Simulation summary

[r2SCAN] FeBeSi (211) (I4mm, no. 107), spin polarization neglected (remark: may be polar): E_surf = 2.69 J/m2
[r2SCAN] Fe2P-type Pd2Ge: B0 = 168 GPa